Calculations on SiH₃SiH₂SiH₂ adsorbed on the Br-precovered (6.4 nm⁻²), Si-terminated (112) surface of tetragonal WSi₂ (surface cell area 1.24 nm²) with optB88-vdW//rev-vdW-DF2 (remark: the same calculation in rev-vdW-DF2 missed its lab check on clean surfaces; the surface itself rearranges; the layer rearranges into a lower form than its reference) yield a formation energy (against SiH4(g) and H2(g)) of 0.35 eV and a change in adsorption energy from the clean surface (positive if weaker) of 1.44 eV.